- CGe$_{5}$ (P3m1): r2SCAN meta-GGA unit-cell parameter a 3.779 Å, c 9.314 Å, ρ$_{calc}$ 5.408 g/cm³, ⟨d$_{NN}$⟩ 2.225 Å
- MnNi$_{2}$Pd (P4/mmm): HISS (remark: without LO-TO splitting) highest phonon wavenumber at q = 0 (without LO–TO splitting) 235 cm^-1